First-principles data

NiAl2, (100) thin film, film thickness ca. 8 Å, Miller indices {100} referred to the underlying tetragonal lattice by DFT (LDA) → electron work function 4.76 eV
orthorhombic Pd3S in Cmcm, (1 0 0) surface, 14.6-Å-thick slab by r2SCAN+SOC → electron work function 4.17 eV
tetragonal TiMn2Ga5 in I4/mmm, (1 0 0) surface, 5.7-Å-thick slab by DFT-r2SCAN (remark: doubtful) → electron work function 4.43 eV
Pd8Al2Sb in C2/m, (100) surface, 6.6 Å film by DFT-r2SCAN → electron work function 4.57 eV